A Zn atom (bonded to 4 O; 3.79 Å from the defect) at interstitial H (charge +1; as a hydroxyl; nearest metals Zn at 2.2 Å, Ga at 2.4 Å, Zn at 2.6 Å, Zn at 2.7 Å and In at 2.7 Å) in InGaZnO4 (amorphous, quench rate = 270 K/ps) was studied in LAK on r2SCAN geometries (remark: such values missed their lab check; a learned potential made the glass), where its C_Q (e²qQ/h) of ⁶⁷Zn equals 21.9 MHz.